With r²SCAN, we obtain for Ti8MoBi2 (C2/m) a highest spin moment in any atom-centred sphere of 1.01 μB.
Calculations on YGa6Al5 (Cmmm) with r²SCAN yield an ε″ (interband, 0.5 eV) of 218, an ε″ (interband, 0.75 eV) of 120, an ε″ (interband, 1 eV) of 87, an ε″ (interband, 1.25 eV) of 74, an ε″ (interband, 1.5 eV) of 54 and an ε″ (interband, 2 eV) of 34.
Calculations on Y2Al3Sn4 (Cmce) with r²SCAN yield an ε″ (interband, 3 eV) of 20 and an ε″ (interband, 5 eV) of 6.0.
With r²SCAN, we obtain for LaGd(PO4)2 (I-4m2) a ⟨V_Bader⟩(La) of 17.1 Å^3, a ⟨V_Bader⟩(Gd) of 14.3 Å^3, a ⟨V_Bader⟩(P) of 2.8 Å^3 and a ⟨V_Bader⟩(O) of 15.0 Å^3.
Calculations on Y3Mg2Au3Zn (Amm2) with r²SCAN yield a density of states at the Fermi level with spin-orbit coupling of 0.66 per eV per atom.
With r²SCAN, we obtain for CrSbSe (P21/c) an electron effective mass m* of 1.10 m_e.
With r²SCAN, we obtain for Y3IrAl3SnSi (P-6) a Bader partial charge averaged over Y sites of 1.59 e, a Bader partial charge averaged over Ir sites of -4.19 e, a Bader partial charge averaged over Al sites of 1.29 e, a Bader partial charge averaged over Sn sites of -2.13 e and a Bader partial charge averaged over Si sites of -2.33 e.
Calculations on Li2Nd2Si3 (Cmcm) with r²SCAN yield a Bader partial charge averaged over Li sites of 0.83 e, a Bader partial charge averaged over Nd sites of 1.41 e and a Bader partial charge averaged over Si sites of -1.49 e.
Calculations on YbCmV2O8 (I-4m2) with r²SCAN yield an n-type DOS effective mass of 27 m_e, a N_C (300 K) of 3.6e+21 cm⁻³, an energy offset of the next same-spin conduction band of 2.23 eV, a ΔE from CBM to opposite-spin CBM of 2.34 eV, a hole mass of 11 m_e and a valence band DOS mass of 10 m_e.
Calculations on Y5InTe4 (I4/m) with r2SCAN+rVV10 yield a ⟨V_Bader⟩(Y) of 17.4 Å^3, a ⟨V_Bader⟩(In) of 41.6 Å^3 and a ⟨V_Bader⟩(Te) of 40.9 Å^3.
With r²SCAN, we obtain for Ta2SnB (P63/mmc) a Ta–B nearest-neighbor distance of 2.24 angstrom and a Ta–Sn nearest-neighbor distance of 2.96 angstrom.
With r2SCAN+rVV10, we obtain for Al2SiTe (I-42d) a barycentre of the filled part of the Te 5p band referenced to the valence band edge E_v of -3.34 eV.